Calculated properties

Crystal & System & Theory & Remark & Result \\
\hline
reaction Al(CH3)2Cl* → Al(CH3)Cl* + CH3* on Al-terminated RuAl(100) precovered with 2.5 Me-amd per nm² & 1.61 nm² cell, Me-amd: N,N'-dimethylacetamidinate & harmonic transition-state theory on rev-vdW-DF2 & this method missed its lab check on clean surfaces' barriers; the layer rearranges into a higher form than its reference, and a lower one may exist; any barrier to entering the layer is left out; may be too fast, as any rise to the separated fragments isn't counted & log₁₀ of the reaction probability per gas-surface collision at 300 °C, without blocking by the layer -2.2 \\
reaction SiH3CH3* → CH3* + SiH3* on Si-terminated tetragonal WSi2(112) precovered with 8.0 Cl per nm² & slab cell with a surface area of 1.24 nm² & harmonic transition-state theory on rev-vdW-DF2 & this method missed its lab check on clean surfaces' barriers; the layer has a lower arrangement that the search missed; the surface itself rearranges; counts from the reactant's rearranged layer; the top may be too high, as its layer is in a higher form than the reactant's; may include a further rebuilding of the surface; only an estimate, as no saddle converged & log₁₀ of the reaction probability per gas-surface collision at 300 °C, without blocking by the layer -29.4 \\
elementary step SiCl4* → SiCl3* + Cl* on CoSi(100) (Co/Si termination, PF3 precoverage 3.4 nm⁻²) & slab cell with a surface area of 1.17 nm² & harmonic transition-state theory on r2SCAN+rVV10//rev-vdW-DF2 & the same calculation in rev-vdW-DF2 missed its lab check on clean surfaces' barriers; any barrier to entering the layer is left out; DFT didn't follow the whole path; the slab's lower magnetic state isn't used; may be too fast, as any rise to the separated fragments isn't counted & log₁₀ of the reaction probability per gas-surface collision at 300 °C, without blocking by the layer -1.2 \\
dissociation of adsorbed Si2Cl6 into adsorbed SiCl2SiCl3 and adsorbed Cl on the Si-terminated (110) surface of Mo3Si precovered with 7.4 Cl per nm² & slab cell with a surface area of 1.35 nm² & harmonic transition-state theory on RPBE//rev-vdW-DF2 & the barrier may be too high, as the path starts above the reactants' lowest state; the layer rearranges into a higher form than its reference, and a lower one may exist; may be too fast, as any rise to the separated fragments isn't counted & log₁₀ of the reaction probability per gas-surface collision at 300 °C, without blocking by the layer -40.9 \\
the reaction H2* → 2 H* on Ir(211) precovered with 2.2 (EtCp) per nm² & 1.82 nm² cell & harmonic transition-state theory on r2SCAN+rVV10//rev-vdW-DF2 & the same calculation in rev-vdW-DF2 missed its lab check on clean surfaces' barriers; any barrier to entering the layer is left out; the saddle is mainly another motion than the bond's breaking & log₁₀ of the reaction probability per gas-surface collision at 300 °C, without blocking by the layer -0.9 \\
the reaction CH3CH2OH* → CH3CHOH* + H* on Ru(0001) precovered with 1.3 dmpd per nm² & 1.59 nm² cell, dmpd: 2,4-dimethylpentadienyl & harmonic transition-state theory on rev-vdW-DF2 & this method missed its lab check on clean surfaces' barriers; any barrier to entering the layer is left out & log₁₀ of the reaction probability per gas-surface collision at 300 °C, without blocking by the layer -3.1 \\
the reaction AlH3(N(CH3)3)* → AlH2(N(CH3)3)* + H* on Rh(111) precovered with 1.3 hfac per nm² & 1.57 nm² cell, hfac: hexafluoroacetylacetonate & harmonic transition-state theory on r2SCAN+rVV10//rev-vdW-DF2 & the same calculation in rev-vdW-DF2 missed its lab check on clean surfaces' barriers; the slab's lower magnetic state isn't used; may be too fast, as any rise to the separated fragments isn't counted & log₁₀ of the reaction probability per gas-surface collision at 300 °C, without blocking by the layer 0.0 \\
Al(CH3)3* → Al(CH3)2* + CH3* on Br-precovered, Al-terminated Al3Ti(110) (8.6 Br/nm²) & slab cell with a surface area of 1.4 nm² & harmonic transition-state theory on optB88-vdW//rev-vdW-DF2 & the same calculation in rev-vdW-DF2 missed its lab check on clean surfaces' barriers; the layer has a lower arrangement that the search missed; the surface itself rearranges; counts from the reactant's rearranged layer; the top may be too high, as its layer is in a higher form than the reactant's; may include a further rebuilding of the surface; any barrier to entering the layer is left out & log₁₀ of the reaction probability per gas-surface collision at 300 °C, without blocking by the layer -8.1 \\
the reaction Ti(CH3)Cl3* → Ti(CH2)Cl3* + H* on Al-terminated γ-TiAl(110) precovered with 6.6 C2H5 per nm² & 1.37 nm² cell & harmonic transition-state theory on r2SCAN+rVV10//rev-vdW-DF2 & the same calculation in rev-vdW-DF2 missed its lab check on clean surfaces' barriers; the surface itself rearranges; the layer rearranges into a higher form than its reference, and a lower one may exist; may include a further rebuilding of the surface; the slab's lower magnetic state isn't used; may be too fast, as any rise to the separated fragments isn't counted & log₁₀ of the reaction probability per gas-surface collision at 300 °C, without blocking by the layer -24.4 \\
reaction SiH3CH3* → SiH2CH3* + H* on Si-terminated PtSi(011) (axes b < a < c) precovered with 4.4 PF3 per nm² & slab cell with a surface area of 1.58 nm² & harmonic transition-state theory on optB88-vdW//rev-vdW-DF2 & the same calculation in rev-vdW-DF2 missed its lab check on clean surfaces' barriers; the layer has a lower arrangement that the search missed; counts from the reactant's rearranged layer; the search may have missed a lower arrangement of the layer; any barrier to entering the layer is left out & log₁₀ of the reaction probability per gas-surface collision at 300 °C, without blocking by the layer -6.1 \\
MoO2F2(ads) → MoOF2(ads) + O(ads) on Mo(110) at a NH precoverage of 10.7 nm⁻² & slab cell with a surface area of 1.12 nm² & harmonic transition-state theory on rev-vdW-DF2 & this method missed its lab check on clean surfaces' barriers; the barrier may be too high, as the path starts above the reactants' lowest state; the saddle has no imaginary mode on a rigid slab; the layer rearranges into a higher form than its reference, and a lower one may exist; the saddle is mainly another motion than the bond's breaking; may be too fast, as any rise to the separated fragments isn't counted & log₁₀ of the reaction probability per gas-surface collision at 300 °C, without blocking by the layer 0.0 \\
dissociation of adsorbed SiH2Cl2 into adsorbed SiH2Cl and adsorbed Cl on the Si-terminated (011) surface of MnP-type RhSi (b < a < c setting) precovered with 10.1 F per nm² & slab cell with a surface area of 1.58 nm² & harmonic transition-state theory on optB88-vdW//rev-vdW-DF2 & the same calculation in rev-vdW-DF2 missed its lab check on clean surfaces' barriers; the layer has a lower arrangement that the search missed; the surface itself rearranges; counts from the reactant's rearranged layer; the top may be too high, as its layer is in a higher form than the reactant's; may include a further rebuilding of the surface; any barrier to entering the layer is left out; only an estimate, as no saddle converged & log₁₀ of the reaction probability per gas-surface collision at 300 °C, without blocking by the layer -4.7 \\
the reaction SiH3Cl* → SiH3* + Cl* on Si-terminated tetragonal MoSi2(112) precovered with 1.8 C6H6 per nm² & 1.65 nm² cell & harmonic transition-state theory on RPBE//rev-vdW-DF2 & - & log₁₀ of the reaction probability per gas-surface collision at 300 °C, without blocking by the layer -12.4 \\
reaction Co(Me-amd)2* → Co(CH3NC(CH2)NCH3)(Me-amd)* + H* on Si-terminated CoSi2(111) precovered with 8.1 Cl per nm² & 1.49 nm² cell, Me-amd: N,N'-dimethylacetamidinate & harmonic transition-state theory on RPBE//rev-vdW-DF2 & the surface itself rearranges; may be too fast, as any rise to the separated fragments isn't counted & log₁₀ of the reaction probability per gas-surface collision at 300 °C, without blocking by the layer -31.9 \\
the reaction SiH2I2* → SiH2I* + I* on Ru/Si-terminated CsCl-type RuSi(110) precovered with 7.2 Cl per nm² & 0.97 nm² cell & harmonic transition-state theory on optB88-vdW//rev-vdW-DF2 & the same calculation in rev-vdW-DF2 missed its lab check on clean surfaces' barriers; the surface itself rearranges; any barrier to entering the layer is left out; only an estimate, as no saddle converged & log₁₀ of the reaction probability per gas-surface collision at 300 °C, without blocking by the layer -1.4 \\
decomposition of TaF5* to TaF4* + F* over silicon-terminated TaSi2(10-12) with preadsorbed iodine (6.5 atoms/nm²) & slab cell with a surface area of 1.53 nm² & harmonic transition-state theory on optB88-vdW//rev-vdW-DF2 & the same calculation in rev-vdW-DF2 missed its lab check on clean surfaces' barriers; the search may have missed a lower arrangement of the layer; may be too fast, as any rise to the separated fragments isn't counted & log₁₀ of the reaction probability per gas-surface collision at 300 °C, without blocking by the layer -12.1 \\
the reaction AlH(CH3)2* → Al(CH3)2* + H* on Al/Ir-terminated IrAl(110) precovered with 15.6 Ir per nm² & 1.02 nm² cell & harmonic transition-state theory on rev-vdW-DF2 & this method missed its lab check on clean surfaces' barriers & log10 of the reaction probability per gas-surface collision at 300 °C 0.0 \\
elementary step SiH2Cl2* → SiH2Cl* + Cl* on NiSi(111) (Ni/Si termination, CH2CHCH2 precoverage 1.7 nm⁻²) & slab cell with a surface area of 1.16 nm² & harmonic transition-state theory on rev-vdW-DF2 & this method missed its lab check on clean surfaces' barriers; any barrier to entering the layer is left out; the saddle is mainly another motion than the bond's breaking & log₁₀ of the reaction probability per gas-surface collision at 300 °C, without blocking by the layer -1.3 \\
splitting of surface-bound Si3H8 into surface-bound SiH3SiHSiH3 and one hydrogen adatom on the Si termination of C54-TiSi2(111) precovered with N(CH3)2 at an areal density of 3.7 nm⁻² & slab cell with a surface area of 1.36 nm² & harmonic transition-state theory on RPBE//rev-vdW-DF2 & the layer rearranges into a higher form than its reference, and a lower one may exist; any barrier to entering the layer is left out & log₁₀ of the reaction probability per gas-surface collision at 300 °C, without blocking by the layer -21.5 \\
reaction NiCp(NO)* → Ni(NO)* + (Cp)* on Ni-terminated δ-Ni2Si(100) (axes b < a < c) precovered with 2.9 N(CH3)2 per nm² & slab cell with a surface area of 1.05 nm² & harmonic transition-state theory on rev-vdW-DF2 & this method missed its lab check on clean surfaces' barriers; the barrier may be too high, as the path starts above the reactants' lowest state; the layer rearranges into a higher form than its reference, and a lower one may exist; a lower path, on which other bonds change too, may exist; may be too fast, as any rise to the separated fragments isn't counted & log₁₀ of the reaction probability per gas-surface collision at 300 °C, without blocking by the layer 0.0 \\